- Sn at the Ru(0001)/N-terminated WC-type TaN(0001) coincidence interface, one solute atom per 1.01 nm², matched at 16:13 surface cells, rotated by 13.9°, TaN strained by 2.2% and 2.2%: r2SCAN meta-GGA (remark: not checked against measurements; an idealized interface, with no sites tried inside the TaN; the fracture surfaces are metastable) surface segregation energy, substitutional solute in bulk Ru to the TaN fracture surface, negative if bound -2.10 eV